Computed values

Within r²SCAN+rVV10, a top Ti atom (originally bonded to 5 O) carrying 1 acnac (the surface has 1 H on its O atoms; acnac = 4-iminopent-2-en-2-olate) on pristine anatase TiO2(101) (surface unit cell of 1.55 nm²) (remark: a state may be metastable) is found to have a Bader charge of the Ti atom of 2.34 e, a total Bader charge of the ligands of -0.52 e, an outward displacement of the Ti atom of 0.10 Å, a length of the Ti atom's shortest bond to the surface of 1.87 Å and a number of the Ti atom's remaining bonds to the surface of 4.